1. C13H13CuKN2O3S [P-1]: r²SCAN+rVV10 magnetization 0.034 T
2. Mg2Ni3Ga [P63/mmc]: DFT-r2SCAN R(450 nm) 45 %, R(550 nm) 58 %, R(633 nm) 64 %, R(650 nm) 65 %
3. CsPbF3 [R3c]: DFT-r2SCAN energy spacing of the two uppermost valence bands 2.36 eV
4. TiCo8 [I4/mmm]: DFT-r2SCAN modulus of rigidity 86.1 GPa, Young's modulus E 225 GPa, Poisson's ratio 0.31, calculated density 8.51 g/cm^3, bulk modulus B 195 GPa, universal anisotropy index (5G_V/GR + KV/KR − 6) 1.5
5. CdIrCl6 [C2]: r²SCAN+rVV10 magnetization 0.060 T, electron spin polarisation at εF -98 %
6. C2H7AgN6O [P2_1/c]: r²SCAN+rVV10 hole mass mh at 12 degrees from [101] 0.93 m0, hole mass mh at 10 degrees from [10−1] 1.3 m0
7. NaTl2UCl6 [C2/m]: r²SCAN+U electron effective mass mn* (density of states) 0.49 m0, effective conduction band density of states (300 K) 8.7e+18 cm^-3, ΔE to next CB (same spin) 0.87 eV, energy offset to the CBM of the other spin channel 0.03 eV, density of states effective mass of holes 20 m0, effective density of states in the valence band at 300 K 2.3e+21 cm^-3
8. La3Cu3Ga [Cmcm]: DFT-r2SCAN C44 13.5 GPa, C55 22.5 GPa, C66 20.5 GPa